compound; space group; theory; K0 [GPa]
La₃MnPd₁₂; P4/mmm; r2SCAN; 125